Computed values

formula & space group & method & ΔH$_{f}$ [eV per atom] \\
\hline
SnC$_{3}$O$_{8}$ & C2 & DFT (PBEsol) & -1.12 \\